DFT results

We ran r²SCAN+rVV10//rev-vdW-DF2 on the reaction H2* → 2 H* on Ir(111) precovered with 2.5 (MeCp) per nm² (1.61 nm² surface supercell) (remark: not checked against measurements) and found that its reaction energy (each species adsorbed separately) is -1.08 eV.
When the reaction SiCl3* + H* → SiCl2* + HCl(g) (elimination from an adsorbed fragment; the group's Cl leaves with the other site's H) at neighbouring atoms of two dimers in one row (Si-SiCl3 and Si-H) on otherwise H-covered Si(001)-2×1 (2.36 nm² cell) is calculated with r²SCAN+rVV10 (remark: not checked against measurements; the path's product lies well above the lowest), the reaction energy (to the separated products) is 3.47 eV, the reaction energy (to the adsorbed products, before desorption) is 3.23 eV and the desorption energy of the gaseous product is 0.25 eV.